DFT results

| compound | symmetry | system | method | remark | result |
|---|---|---|---|---|---|
| ordered Hf0.5Zr0.5O2 | Pc | hafnium-site lanthanum next to hafnium-site magnesium (LaHf–MgHf), ordered alloy, lowest-energy configuration for each charge state | hybrid DFT (HSE06) | the pair may not be bound; not checked against measurements | formation energy change ΔE_form at the VBM for defect charge -3 and a -1.5% hydrostatic change in cell volume 337 meV; formation energy change ΔE_form at the VBM for defect charge -3 and a +1.5% hydrostatic change in cell volume -325 meV; strain-induced shift in formation energy under -2% in-plane biaxial strain on (001), q = -3, E_F = E_VBM 488 meV; strain-induced shift in formation energy under +2% in-plane biaxial strain on (001), q = -3, E_F = E_VBM -509 meV; formation energy relative to the unstrained crystal at -1% strain under [100] uniaxial stress, charge -3, Fermi energy at the valence band edge 1 meV; formation energy relative to the unstrained crystal at +1% strain under [100] uniaxial stress, charge -3, Fermi energy at the valence band edge -9 meV |
| cuprite (Cu2O) | - | oxygen-site chlorine next to copper-site zinc (ClO–ZnCu), lowest-energy configuration for each charge state | hybrid DFT (HSE06) | not checked against measurements | hydrostatic strain-induced shift in formation energy for charge state q = 0 at ΔV/V = -1.5% 74 meV; hydrostatic strain-induced shift in formation energy for charge state q = 0 at ΔV/V = +1.5% -90 meV; E_f(ε) − E_f(0) for charge state q = 0, biaxial strain ε = -2% in the (001) plane, most favorable orientation 33 meV; E_f(ε) − E_f(0) for charge state q = 0, biaxial strain ε = +2% in the (001) plane, most favorable orientation -51 meV; E_form(ε = -1%) − E_form(ε = 0), uniaxial σ ∥ [110], q = 0, lowest-energy orientation -44 meV; E_form(ε = +1%) − E_form(ε = 0), uniaxial σ ∥ [110], q = 0, lowest-energy orientation -59 meV |
| wurtzite AlN | P63mc | aluminum-site calcium next to aluminum-site calcium (CaAl–CaAl), lowest-energy configuration for each charge state | hybrid DFT (HSE06) | the spin is unsure; not checked against measurements | formation energy change ΔE_form at the VBM for defect charge +1 and a -1.5% hydrostatic change in cell volume 482 meV; formation energy change ΔE_form at the VBM for defect charge +1 and a +1.5% hydrostatic change in cell volume -475 meV; strain-induced shift in formation energy under -2% in-plane biaxial strain on (001), q = +1, E_F = E_VBM 943 meV; strain-induced shift in formation energy under +2% in-plane biaxial strain on (001), q = +1, E_F = E_VBM -1013 meV; change in defect formation energy at -1% strain under uniaxial stress along [100] for charge state +1, most favorable orientation, Fermi level at the VBM 146 meV; change in defect formation energy at +1% strain under uniaxial stress along [100] for charge state +1, most favorable orientation, Fermi level at the VBM -193 meV |
| diamond cubic Si | Fd-3m | Ag on Si's site next to interstitial H, in its lowest form at each charge | hybrid DFT (HSE06) | - | formation energy change ΔE_form at the VBM for defect charge -1 and a -1.5% hydrostatic change in cell volume 83 meV; strain-induced change in formation energy of the defect in charge state -1 with the Fermi level at the valence band maximum, most favourable orientation, (001) biaxial strain of -2% 2 meV; change in defect formation energy at -1% strain under uniaxial stress along [110] for charge state -1, most favorable orientation, Fermi level at the VBM -102 meV; change in defect formation energy at +1% strain under uniaxial stress along [110] for charge state -1, most favorable orientation, Fermi level at the VBM -124 meV |
| sapphire (Al2O3) | - | aluminum-site lanthanum next to aluminum-site magnesium (LaAl–MgAl), lowest-energy configuration for each charge state | hybrid DFT (HSE06) | the supercell may bias an open shell's anisotropy; not checked against measurements | hydrostatic strain-induced shift in formation energy for charge state q = 0 at ΔV/V = -1.5% 519 meV; hydrostatic strain-induced shift in formation energy for charge state q = 0 at ΔV/V = +1.5% -510 meV; ΔE_form (-2% biaxial strain, (001) plane, q = 0) 1357 meV; ΔE_form (+2% biaxial strain, (001) plane, q = 0) -1296 meV; E_form(ε = -1%) − E_form(ε = 0), uniaxial σ ∥ [100], q = 0, lowest-energy orientation 201 meV; E_form(ε = +1%) − E_form(ε = 0), uniaxial σ ∥ [100], q = 0, lowest-energy orientation -277 meV |
| diamond-cubic Ge | Fd-3m | arsenic substitutional next to a lattice vacancy (AsGe–VGe), lowest-energy configuration for each charge state | hybrid DFT (HSE06) | - | hydrostatic strain-induced shift in formation energy for charge state q = 0 at ΔV/V = -1.5% -126 meV; hydrostatic strain-induced shift in formation energy for charge state q = 0 at ΔV/V = +1.5% 103 meV; E_f(ε) − E_f(0) for charge state q = 0, biaxial strain ε = -2% in the (001) plane, most favorable orientation -448 meV; E_f(ε) − E_f(0) for charge state q = 0, biaxial strain ε = +2% in the (001) plane, most favorable orientation 56 meV; E_form(ε = -1%) − E_form(ε = 0), uniaxial σ ∥ [110], q = 0, lowest-energy orientation -180 meV; E_form(ε = +1%) − E_form(ε = 0), uniaxial σ ∥ [110], q = 0, lowest-energy orientation -9 meV |
| zinc-blende InP | F-43m | indium-site magnesium next to a phosphorus antisite on the indium site (MgIn–PIn), lowest-energy configuration for each charge state | hybrid DFT (HSE06) | - | hydrostatic strain-induced shift in formation energy for charge state q = 0 at ΔV/V = -1.5% -96 meV; hydrostatic strain-induced shift in formation energy for charge state q = 0 at ΔV/V = +1.5% 87 meV; E_f(ε) − E_f(0) for charge state q = 0, biaxial strain ε = -2% in the (001) plane, most favorable orientation -161 meV; E_f(ε) − E_f(0) for charge state q = 0, biaxial strain ε = +2% in the (001) plane, most favorable orientation 69 meV; E_form(ε = -1%) − E_form(ε = 0), uniaxial σ ∥ [110], q = 0, lowest-energy orientation -63 meV; E_form(ε = +1%) − E_form(ε = 0), uniaxial σ ∥ [110], q = 0, lowest-energy orientation -9 meV |
| periclase (MgO) | - | magnesium-site rhodium (RhMg), lowest-energy configuration for each charge state | hybrid DFT (HSE06) | the supercell may bias an open shell's anisotropy; not checked against measurements | hydrostatic strain-induced shift in formation energy for charge state q = 0 at ΔV/V = -1.5% 59 meV; hydrostatic strain-induced shift in formation energy for charge state q = 0 at ΔV/V = +1.5% -56 meV; E_f(ε) − E_f(0) for charge state q = 0, biaxial strain ε = -2% in the (001) plane, most favorable orientation -45 meV; E_f(ε) − E_f(0) for charge state q = 0, biaxial strain ε = +2% in the (001) plane, most favorable orientation -176 meV; E_form(ε = -1%) − E_form(ε = 0), uniaxial σ ∥ [110], q = 0, lowest-energy orientation -15 meV; E_form(ε = +1%) − E_form(ε = 0), uniaxial σ ∥ [110], q = 0, lowest-energy orientation -46 meV |
| monoclinic HfO2 | P21/c | hafnium-site niobium next to an oxygen monovacancy (NbHf–VO), lowest-energy configuration for each charge state | hybrid DFT (HSE06) | not checked against measurements | formation energy change ΔE_form at the VBM for defect charge +1 and a -1.5% hydrostatic change in cell volume -88 meV; formation energy change ΔE_form at the VBM for defect charge +1 and a +1.5% hydrostatic change in cell volume 62 meV; strain-induced shift in formation energy under -2% in-plane biaxial strain on (001), q = +1, E_F = E_VBM -313 meV; strain-induced shift in formation energy under +2% in-plane biaxial strain on (001), q = +1, E_F = E_VBM 136 meV; formation energy relative to the unstrained crystal at -1% strain under [100] uniaxial stress, charge +1, Fermi energy at the valence band edge -58 meV; formation energy relative to the unstrained crystal at +1% strain under [100] uniaxial stress, charge +1, Fermi energy at the valence band edge 51 meV |
| zinc-blende GaSb | F-43m | Sc on Ga's site, in its lowest form at each charge | hybrid DFT (HSE06) | not checked against measurements | hydrostatic strain-induced shift in formation energy for charge state q = 0 at ΔV/V = -1.5% 78 meV; hydrostatic strain-induced shift in formation energy for charge state q = 0 at ΔV/V = +1.5% -74 meV; ΔE_form (-2% biaxial strain, (001) plane, q = 0) 103 meV; ΔE_form (+2% biaxial strain, (001) plane, q = 0) -127 meV; strain-induced shift in formation energy for charge state q = 0, uniaxial stress along [110], ε = -1% 26 meV; strain-induced shift in formation energy for charge state q = 0, uniaxial stress along [110], ε = +1% -31 meV |
| BN | F-43m | C on N's site next to C on N's site, in its lowest form at each charge | hybrid DFT (HSE06) | not checked against measurements | formation energy change ΔE_form at the VBM for defect charge -1 and a -1.5% hydrostatic change in cell volume 148 meV; formation energy change ΔE_form at the VBM for defect charge -1 and a +1.5% hydrostatic change in cell volume -147 meV; strain-induced change in formation energy of the defect in charge state -1 with the Fermi level at the valence band maximum, most favourable orientation, (001) biaxial strain of -2% 37 meV; strain-induced change in formation energy of the defect in charge state -1 with the Fermi level at the valence band maximum, most favourable orientation, (001) biaxial strain of +2% -569 meV; change in defect formation energy at -1% strain under uniaxial stress along [110] for charge state -1, most favorable orientation, Fermi level at the VBM -70 meV; change in defect formation energy at +1% strain under uniaxial stress along [110] for charge state -1, most favorable orientation, Fermi level at the VBM -144 meV |
| Si2N2O | Cmc21 | nitrogen-site carbon next to a nitrogen antisite on the oxygen site (CN–NO), lowest-energy configuration for each charge state | hybrid DFT (HSE06) | not checked against measurements | hydrostatic strain-induced shift in formation energy for charge state q = 0 at ΔV/V = -1.5% -3 meV; hydrostatic strain-induced shift in formation energy for charge state q = 0 at ΔV/V = +1.5% 1 meV; ΔE_form (-2% biaxial strain, (001) plane, q = 0) -193 meV; ΔE_form (+2% biaxial strain, (001) plane, q = 0) 143 meV; strain-induced shift in formation energy for charge state q = 0, uniaxial stress along [100], ε = -1% -114 meV; strain-induced shift in formation energy for charge state q = 0, uniaxial stress along [100], ε = +1% 107 meV |
| β-Si3N4 | - | silicon-site magnesium next to silicon-site magnesium (MgSi–MgSi), lowest-energy configuration for each charge state | hybrid DFT (HSE06) | not checked against measurements | formation energy change ΔE_form at the VBM for defect charge -2 and a -1.5% hydrostatic change in cell volume 367 meV; formation energy change ΔE_form at the VBM for defect charge -2 and a +1.5% hydrostatic change in cell volume -379 meV; strain-induced shift in formation energy under -2% in-plane biaxial strain on (001), q = -2, E_F = E_VBM 774 meV; strain-induced shift in formation energy under +2% in-plane biaxial strain on (001), q = -2, E_F = E_VBM -997 meV; change in defect formation energy at -1% strain under uniaxial stress along [100] for charge state -2, most favorable orientation, Fermi level at the VBM 73 meV; change in defect formation energy at +1% strain under uniaxial stress along [100] for charge state -2, most favorable orientation, Fermi level at the VBM -200 meV |
| zinc-blende GaAs | F-43m | gallium antisite on the arsenic site next to a hydrogen interstitial (Ga_As–H_i), lowest-energy configuration for each charge state | hybrid DFT (HSE06) | - | hydrostatic strain-induced shift in formation energy for charge state q = 0 at ΔV/V = -1.5% 81 meV; hydrostatic strain-induced shift in formation energy for charge state q = 0 at ΔV/V = +1.5% -83 meV; E_f(ε) − E_f(0) for charge state q = 0, biaxial strain ε = -2% in the (001) plane, most favorable orientation 76 meV; E_f(ε) − E_f(0) for charge state q = 0, biaxial strain ε = +2% in the (001) plane, most favorable orientation -152 meV; E_form(ε = -1%) − E_form(ε = 0), uniaxial σ ∥ [110], q = 0, lowest-energy orientation -1 meV; E_form(ε = +1%) − E_form(ε = 0), uniaxial σ ∥ [110], q = 0, lowest-energy orientation -54 meV |
| rutile SnO2 | P42/mnm | tin-site osmium (OsSn), lowest-energy configuration for each charge state | hybrid DFT (HSE06) | not checked against measurements | formation energy change ΔE_form at the VBM for defect charge +2 and a -1.5% hydrostatic change in cell volume -98 meV; formation energy change ΔE_form at the VBM for defect charge +2 and a +1.5% hydrostatic change in cell volume 89 meV; strain-induced shift in formation energy under -2% in-plane biaxial strain on (001), q = +2, E_F = E_VBM -310 meV; strain-induced shift in formation energy under +2% in-plane biaxial strain on (001), q = +2, E_F = E_VBM 237 meV; formation energy relative to the unstrained crystal at -1% strain under [100] uniaxial stress, charge +2, Fermi energy at the valence band edge -34 meV; formation energy relative to the unstrained crystal at +1% strain under [100] uniaxial stress, charge +2, Fermi energy at the valence band edge 24 meV |
| wurtzite GaN | P63mc | nitrogen-site sulfur next to a hydrogen interstitial (S_N–H_i), lowest-energy configuration for each charge state | hybrid DFT (HSE06) | not checked against measurements | hydrostatic strain-induced shift in formation energy for charge state q = 0 at ΔV/V = -1.5% 306 meV; hydrostatic strain-induced shift in formation energy for charge state q = 0 at ΔV/V = +1.5% -298 meV; ΔE_form (-2% biaxial strain, (001) plane, q = 0) 569 meV; ΔE_form (+2% biaxial strain, (001) plane, q = 0) -553 meV; E_form(ε = -1%) − E_form(ε = 0), uniaxial σ ∥ [100], q = 0, lowest-energy orientation 92 meV; E_form(ε = +1%) − E_form(ε = 0), uniaxial σ ∥ [100], q = 0, lowest-energy orientation -97 meV |
| cubic CaF2 | - | calcium-site sodium next to a fluorine interstitial (Na_Ca–F_i), lowest-energy configuration for each charge state | hybrid DFT (HSE06) | the supercell may bias an open shell's anisotropy; not checked against measurements | formation energy change ΔE_form at the VBM for defect charge +1 and a -1.5% hydrostatic change in cell volume 123 meV; formation energy change ΔE_form at the VBM for defect charge +1 and a +1.5% hydrostatic change in cell volume -124 meV; strain-induced change in formation energy of the defect in charge state +1 with the Fermi level at the valence band maximum, most favourable orientation, (001) biaxial strain of -2% 255 meV; strain-induced change in formation energy of the defect in charge state +1 with the Fermi level at the valence band maximum, most favourable orientation, (001) biaxial strain of +2% -216 meV; change in defect formation energy at -1% strain under uniaxial stress along [110] for charge state +1, most favorable orientation, Fermi level at the VBM 25 meV; change in defect formation energy at +1% strain under uniaxial stress along [110] for charge state +1, most favorable orientation, Fermi level at the VBM -30 meV |
| beta-Ga2O3 | C2/m | Ir on Ga's site, in its lowest form at each charge | hybrid DFT (HSE06) | the supercell may bias an open shell's anisotropy; not checked against measurements | formation energy change ΔE_form at the VBM for defect charge +2 and a -1.5% hydrostatic change in cell volume 55 meV; formation energy change ΔE_form at the VBM for defect charge +2 and a +1.5% hydrostatic change in cell volume -55 meV; strain-induced shift in formation energy under -2% in-plane biaxial strain on (001), q = +2, E_F = E_VBM 79 meV; strain-induced shift in formation energy under +2% in-plane biaxial strain on (001), q = +2, E_F = E_VBM 88 meV; formation energy relative to the unstrained crystal at -1% strain under [100] uniaxial stress, charge +2, Fermi energy at the valence band edge -18 meV; formation energy relative to the unstrained crystal at +1% strain under [100] uniaxial stress, charge +2, Fermi energy at the valence band edge 20 meV |
| cubic Sc2O3 | Ia-3 | Mg on Sc's site next to a vacancy of O, in its lowest form at each charge | hybrid DFT (HSE06) | not checked against measurements | formation energy change ΔE_form at the VBM for defect charge +1 and a -1.5% hydrostatic change in cell volume -8 meV; formation energy change ΔE_form at the VBM for defect charge +1 and a +1.5% hydrostatic change in cell volume -2 meV; strain-induced change in formation energy of the defect in charge state +1 with the Fermi level at the valence band maximum, most favourable orientation, (001) biaxial strain of -2% 9 meV; strain-induced change in formation energy of the defect in charge state +1 with the Fermi level at the valence band maximum, most favourable orientation, (001) biaxial strain of +2% 45 meV; change in defect formation energy at -1% strain under uniaxial stress along [110] for charge state +1, most favorable orientation, Fermi level at the VBM -21 meV; change in defect formation energy at +1% strain under uniaxial stress along [110] for charge state +1, most favorable orientation, Fermi level at the VBM -13 meV |
| hexagonal La2O3 | - | lanthanum-site strontium next to an oxygen monovacancy (SrLa–VO), lowest-energy configuration for each charge state | hybrid DFT (HSE06) | the supercell may bias an open shell's anisotropy; not checked against measurements | hydrostatic strain-induced shift in formation energy for charge state q = 0 at ΔV/V = -1.5% 59 meV; hydrostatic strain-induced shift in formation energy for charge state q = 0 at ΔV/V = +1.5% -70 meV; ΔE_form (-2% biaxial strain, (001) plane, q = 0) 174 meV; ΔE_form (+2% biaxial strain, (001) plane, q = 0) -206 meV; E_form(ε = -1%) − E_form(ε = 0), uniaxial σ ∥ [100], q = 0, lowest-energy orientation 12 meV; E_form(ε = +1%) − E_form(ε = 0), uniaxial σ ∥ [100], q = 0, lowest-energy orientation -26 meV |
| zircon (ZrSiO4) | - | zirconium-site lanthanum next to zirconium-site yttrium (LaZr–YZr), lowest-energy configuration for each charge state | hybrid DFT (HSE06) | the supercell may bias an open shell's anisotropy; not checked against measurements | hydrostatic strain-induced shift in formation energy for charge state q = 0 at ΔV/V = -1.5% 555 meV; hydrostatic strain-induced shift in formation energy for charge state q = 0 at ΔV/V = +1.5% -569 meV; ΔE_form (-2% biaxial strain, (001) plane, q = 0) 832 meV; E_form(ε = -1%) − E_form(ε = 0), uniaxial σ ∥ [100], q = 0, lowest-energy orientation 192 meV; E_form(ε = +1%) − E_form(ε = 0), uniaxial σ ∥ [100], q = 0, lowest-energy orientation -203 meV |
| 3C-SiC | - | silicon-site vanadium, lowest-energy configuration for each charge state | hybrid DFT (HSE06) | not checked against measurements | formation energy change ΔE_form at the VBM for defect charge +1 and a -1.5% hydrostatic change in cell volume 39 meV; formation energy change ΔE_form at the VBM for defect charge +1 and a +1.5% hydrostatic change in cell volume -37 meV; strain-induced change in formation energy of the defect in charge state +1 with the Fermi level at the valence band maximum, most favourable orientation, (001) biaxial strain of -2% 134 meV; strain-induced change in formation energy of the defect in charge state +1 with the Fermi level at the valence band maximum, most favourable orientation, (001) biaxial strain of +2% 67 meV; change in defect formation energy at -1% strain under uniaxial stress along [110] for charge state +1, most favorable orientation, Fermi level at the VBM 84 meV; change in defect formation energy at +1% strain under uniaxial stress along [110] for charge state +1, most favorable orientation, Fermi level at the VBM 19 meV |
| monoclinic ZrO2 | - | zirconium-site lanthanum next to a fluorine interstitial (La_Zr–F_i), lowest-energy configuration for each charge state | hybrid DFT (HSE06) | not checked against measurements | formation energy change ΔE_form at the VBM for defect charge -2 and a -1.5% hydrostatic change in cell volume 309 meV; formation energy change ΔE_form at the VBM for defect charge -2 and a +1.5% hydrostatic change in cell volume -269 meV; strain-induced shift in formation energy under +2% in-plane biaxial strain on (001), q = -2, E_F = E_VBM -478 meV; formation energy relative to the unstrained crystal at -1% strain under [100] uniaxial stress, charge -2, Fermi energy at the valence band edge 108 meV; formation energy relative to the unstrained crystal at +1% strain under [100] uniaxial stress, charge -2, Fermi energy at the valence band edge -104 meV |
| CuAu-I ordered In0.5Ga0.5As | - | gallium-site zirconium (ZrGa), ordered alloy, lowest-energy configuration for each charge state | hybrid DFT (HSE06) | not checked against measurements | formation energy change ΔE_form at the VBM for defect charge +1 and a -1.5% hydrostatic change in cell volume 85 meV; formation energy change ΔE_form at the VBM for defect charge +1 and a +1.5% hydrostatic change in cell volume -82 meV; strain-induced shift in formation energy under -2% in-plane biaxial strain on (001), q = +1, E_F = E_VBM 228 meV; strain-induced shift in formation energy under +2% in-plane biaxial strain on (001), q = +1, E_F = E_VBM -189 meV; strain-induced shift in formation energy, uniaxial stress along tetragonal [100], -1% strain, q = +1, E_F = E_VBM 93 meV; strain-induced shift in formation energy, uniaxial stress along tetragonal [100], +1% strain, q = +1, E_F = E_VBM -22 meV |